Simulation summary

In2NP (R3m), neutral P vacancy (site 2 of 2), supercell of 32 atoms / DFT-LDA (remark: doubtful) / net spin moment of the cell: 0.000 μB / largest spin moment on one atom: 0.000 μB
CdHgSSe (R3m), (11-20) surface, 4.3 Å film / DFT (PBE) / surface energy: 0.16 J/m²